We ran r²SCAN+rVV10 on Br5 Cs2 Ni1 (P4/mmm) and found that its magnetic moment is 0.00 μB/atom.
We ran HSE on MnFe6 (C2/m) (remark: not the ground state; doubtful: it relaxed to a cell whose proportions differ from the given one's by over 8%) and found that its magnetic moment is 3.15 μB/atom.
We ran mBEEF on O6 Ta2 V1 (P4_2/mnm) (+1% biaxial strain parallel to (100)) (remark: not the ground state) and found that its magnetic moment is 0.33 μB/atom.
When AgFeS2 (P63/mmc) is calculated with WC, the magnetic moment is 0.25 μB/atom.
When Co1 Li1 Si1 Zr1 (F-43m) (at the lattice parameters of LiZrIrSi) is calculated with r²SCAN, the magnetic moment is 0.00 μB/atom.
When V3IrGaTe8 (R3m) is calculated with vdW-DF-C09, the magnetic moment is 0.12 μB/atom.
We ran r²SCAN+rVV10 on TiMnTe4 (C2/m) (at 2 GPa) and found that its magnetic moment is 0.57 μB/atom.
When La2 O6 Ru1 Sr1 (R-3) is calculated with LAK, the magnetic moment is 0.20 μB/atom.
When Fe3 Ta4 (P6/mmm) is calculated with v2-sregTM, the magnetic moment is 0.62 μB/atom.
We ran LDA+SOC on Mn1 Se2 (P-3m1) (all spins aligned parallel) and found that its magnetic moment is 0.86 μB/atom. As measured, Mn1 Se2 (P-3m1) has a saturation moment per atom of 1.3 μB (monolayer, film, approximate, MBE-grown on GaSe-seeded GaAs).
We ran EV93 on Ge1 Li1 Lu1 Ni1 (F-43m) (at the lattice parameters of LiLuNiSi) and found that its magnetic moment is 0.00 μB/atom.
We ran DFT-LDA on Fe3 Pd1 (Cmmm) and found that its magnetic moment is 1.99 μB/atom.
When Ca1 Mn1 P2 W1 (I-4m2) (-1% uniaxial deformation along [100]) is calculated with MVS, the magnetic moment is 0.62 μB/atom.
We ran r²SCAN on Co3 Fe1 Pt3 (Cm) and found that its magnetic moment is 1.40 μB/atom.
We ran r²SCAN on Mn7Pd9 (I4/mmm) (+2.4% biaxial strain in the (110) plane) (remark: not the ground state) and found that its magnetic moment is 2.01 μB/atom.
When Eu1 O6 Sr1 Ti2 (I-42m) (external pressure of 2 GPa) is calculated with r²SCAN, the magnetic moment is 0.69 μB/atom.